Computed values

Ta7Te12 (C2/m) by r²SCAN+rVV10 -> net spin moment (with spin-orbit coupling) 0.83 μB per formula unit
Na5GaGe2 (P2_1/m) by r²SCAN with spin–orbit coupling -> r2SCAN gap with the coupling 0.41 eV
HfZr2Ru5Si2 (P4/mbm) by r²SCAN -> states at the Fermi level per eV per atom of its element (Hf 5d) 0.063, states at the Fermi level per eV per atom of its element (Zr 4d) 0.19, states at the Fermi level per eV per atom of its element (Ru 4d) 0.22, states at the Fermi level per eV per atom of its element (Si 3p) 0.068
LaNi2SnSb (P4/nmm) by r²SCAN -> unscreened plasma energy of free electrons 4.38 eV, least unscreened plasma energy over polarisations 3.93 eV, lowest plasmon 14.61 eV, sunlight absorbed by an opaque piece 48 %, daylight through a 10 nm film 34 %, width of hyperbolic range 0.00 eV
Sr2IrCuIn4 (Amm2) by r²SCAN (remark: metallic, and in good metals electrons carry most of the heat) -> bulk over shear modulus 1.83, longitudinal sound speed 3.48 km/s, transverse sound speed 1.96 km/s, mean sound speed 2.18 km/s, Debye temperature 224 K, minimum lattice thermal conductivity 0.49 W/(m K)
Zn4In (Cmcm) by r²SCAN -> resistivity times mean free path along worst axis 10.4 ×10⁻¹⁶ Ω m²
Rb2MgH3F (Immm) by r²SCAN -> electron density of states mass 0.93 m_e, effective density of conduction states at 300 K 2.3e+19 per cm³, distance to the next conduction band 0.64 eV, hole mass 1.8 m_e, hole density of states mass 3.7 m_e, effective density of valence states at 300 K 1.8e+20 per cm³
CaYAu2 (P4/mmm) by r²SCAN -> states at the Fermi level per eV per atom of its element (Ca 3d) 0.52, states at the Fermi level per eV per atom of its element (Y 4d) 0.84, states at the Fermi level per eV per atom of its element (Au 5d) 0.080